{"compound": "monoclinic hafnium(IV) oxide", "space_group": "P2₁/c, monoclinic", "system": "H at an interstitial site next to a Sn substitutional on Hf, charge 0, spin 1/2, about C1 symmetry, nucleus: O with 3 Hf at 2.12 to 2.20 Å and 1 Sn at 2.24 Å, 2.24 Å from the atom with the most spin", "method": "r2SCAN on HSE06 geometries", "remark": "this charge is never the stable one", "¹⁷O quadrupolar coupling constant CQ [MHz]": -1.10, "site spin magnetisation (Voronoi-cell integration) [electrons]": 0.095}
{"compound": "alpha-quartz silicon(IV) oxide", "system": "H at an interstitial site next to F at an interstitial site, charge -1, spin 1/2, about C1 symmetry, nucleus: O with 2 Si at 1.60 to 1.62 Å, 2.57 Å from the atom with the most spin, the higher in isotropic coupling's size of 2 such", "method": "r2SCAN on HSE06 geometries", "remark": "this charge is never the stable one", "¹⁷O quadrupolar coupling constant CQ [MHz]": -5.01, "site spin magnetisation (Voronoi-cell integration) [electrons]": 0.014}
{"compound": "α-Al2O3", "space_group": "R-3c", "system": "interstitial C, charge +1, spin 1/2, about C1 symmetry, nucleus: O with 4 Al at 1.86 to 1.91 Å, 2.36 Å from the atom with the most spin", "method": "PBEsol on HSE06 geometries", "remark": "this charge is never the stable one; the sign means little, as η is near 1", "¹⁷O quadrupolar coupling constant CQ [MHz]": 2.75}